Calculated properties

Q: What does HSE06 (partly with r2SCAN force constants) + T-matrix and Boltzmann transport give for a substitutional W impurity at the C site (WC) in 3C-silicon carbide [F4̄3m] (1×10²⁰ cm⁻³ defects in the +4 charge state, W displaced on relaxation into an interstitial–vacancy-like pair, without phonon–carrier scattering) (remark: the same calculation in r2SCAN missed its lab check on dopants that give free carriers)?
A: The mean phonon-defect scattering rate τ⁻¹ at 2 THz from the mass perturbation V_M alone is 4.0 ns⁻¹, the mean phonon-defect scattering rate τ⁻¹ at 3 THz from the mass perturbation V_M alone is 50 ns⁻¹, the mean phonon-defect scattering rate τ⁻¹ at 4 THz from the mass perturbation V_M alone is 700 ns⁻¹, the mean phonon-defect scattering rate τ⁻¹ at 6 THz from the mass perturbation V_M alone is 140 ns⁻¹, the mean phonon-defect scattering rate τ⁻¹ at 8 THz from the mass perturbation V_M alone is 67 ns⁻¹ and the mean phonon-defect scattering rate τ⁻¹ at 12 THz from the mass perturbation V_M alone is 78 ns⁻¹.